Computed values

clean ruthenium (0001) versus OH-terminated amorphous HfO2 (6.7 OH/nm²), initial uptake of (cyclopentadienyl)trimethoxohafnium after the inhibitor bis(dimethylamino)dimethylsilane (100 Pa; a layer with a one-molecule gap in each cell wherever it stays), precursor at 10 Pa by transition-state theory on rev-vdW-DF2//r²SCAN+rVV10 (no better than guessing on published processes) (remark: this method missed its lab check on sticking probabilities; first steps on ideal surfaces, not a film's selectivity; one patch of a glass that a learned potential made; this approach missed its lab check on selectivity; uptake on HfO2 may be too high; uptake on Ru(0001) may be too high) -> base-10 logarithm of the uptake rate on Ru(0001) relative to HfO2 at 150 °C -2.2, base-10 logarithm of the uptake rate on Ru(0001) relative to HfO2 at 250 °C -2.9, base-10 logarithm of the uptake rate on Ru(0001) relative to HfO2 at 350 °C -2.3